First-principles data

compound	space group	system	functional	remark	result
rhombohedral ZnInGaO4	R3m	gadolinium atom occupying a gallium lattice site (Gd_Ga), ordered model, charge q = 0, n_def = 1×10²⁰ cm⁻³	HSE06 (partly with r2SCAN force constants) + T-matrix and Boltzmann transport	the same calculation in r2SCAN missed its lab check; the real, disordered material conducts heat much less well	mean phonon-defect scattering rate τ⁻¹ at 0.5 THz from the mass perturbation V_M alone 0.0090 ns⁻¹; mean phonon-defect scattering rate τ⁻¹ at 1 THz from the mass perturbation V_M alone 0.16 ns⁻¹; mean phonon-defect scattering rate τ⁻¹ at 1.5 THz from the mass perturbation V_M alone 1.0 ns⁻¹; mean phonon-defect scattering rate τ⁻¹ at 2 THz from the mass perturbation V_M alone 3.3 ns⁻¹; mean phonon-defect scattering rate τ⁻¹ at 3 THz from the mass perturbation V_M alone 6.8 ns⁻¹; mean phonon-defect scattering rate τ⁻¹ at 4 THz from the mass perturbation V_M alone 41 ns⁻¹
orthorhombic (Pca2_1) Hf0.5Zr0.5O2(001) ferroelectric capacitor with Zr(0001) electrodes at zero bias	-	8 cation monolayers, chemically ordered, hcp Zr epitaxially strained to the ferroelectric, atomically sharp interfaces, monodomain, P referenced to the Fm-3m fluorite phase	LDA on r2SCAN+rVV10 geometries	the same calculation in r2SCAN+rVV10 missed its lab check; the electrode is strained by up to 6.6%; an electrode reconstructed; includes any change in the interface's bonding	ΔΦ_B for electrons (P away from electrode − P toward electrode) -0.59 eV
non-crystalline In–Ga–Zn oxide with [In]:[Ga]:[Zn] = 5:1:6	-	In atom (bonded to 6 O; 3.03 Å from the defect) at an O vacancy with one H 2.7 Å away (charge -1; as H on metal; the missing O was bonded to 1 In, 1 Ga and 1 Zn; the metals nearest to the vacant site are Ga at 1.6 Å, Zn at 1.7 Å, In at 2.3 Å, Zn at 3.2 Å and Zn at 3.7 Å)	LAK on r2SCAN geometries	such values missed their lab check, which had only other elements; a learned potential made the glass; it may ionize in a larger cell; metals trap two of the electrons, and in HSE06 such forms are almost never as stable as charge +1; the sign means little, as η is near 1	indium-115 quadrupolar coupling C_Q -142 MHz
gaseous Ta(CH3S)F4	-	-	ωB97X-D3(BJ)	-	dipole moment 2.30 D
orthorhombic ordered Mg0.5Zn0.5O	Pmc21	molybdenum atom occupying a zinc lattice site (Mo_Zn), ordered alloy	hybrid DFT (HSE06)	this charge state isn't settled	d_NN(Mo–O) at q = +4 1.79 Å; distance of the Mo atom from the lattice site, charge +4 0.23 Å; d_NN(Mo–O) at q = +3 1.80 Å; distance of the Mo atom from the lattice site, charge +3 0.27 Å; d_NN(Mo–O) at q = +2 1.90 Å; distance of the Mo atom from the lattice site, charge +2 0.31 Å
bond-breaking step CH3CH2I* → CH3CHI* + hydrogen adatom on iridium (111) with a preadsorbed PF3 density of 2.9 nm⁻²	-	1.03 nm² of surface per periodic cell	harmonic transition-state theory on optB88-vdW//rev-vdW-DF2	the same calculation in rev-vdW-DF2 missed its lab check on clean surfaces' barriers; an adsorbed state may be short-lived; further bonds break past the saddle	300 °C reverse rate constant per site at unit coverages, log10(k/s⁻¹) 5.8
alpha-Al2O3	-	complex of a carbon atom occupying an aluminum lattice site and a lanthanum atom occupying an aluminum lattice site (C_Al–La_Al), charge state -1	DFT (r2SCAN)	such values missed their lab check, which had only other elements	defect-induced change in the 2p binding energy of one aluminum atom 2.6 Å from the center of the defect (initial-state model, relative to the perfect crystal) -0.13 eV; defect-induced change in the 2p binding energy of one aluminum atom 3.6 Å from the center of the defect (initial-state model, relative to the perfect crystal) -0.22 eV; defect-induced change in the 2p binding energy of one aluminum atom 4.1 Å from the center of the defect (initial-state model, relative to the perfect crystal) -0.26 eV
F-43m GaAs containing 6.9×10²⁰ cm⁻³ of Sc_Ga defects (3.12% of Ga sites)	-	non-SOC calculation, ordered array of neutral impurities, host at its undoped r2SCAN lattice constants	LAK on r2SCAN geometries	not checked against measurements	L-valley energy relative to the conduction band minimum in the undoped host 0.269 eV; dopant-induced change in the L-valley offset from the conduction band edge -0.006 eV